- LiNa2VSe4 (#121): HSE06 mean electron mass 1.26 electron masses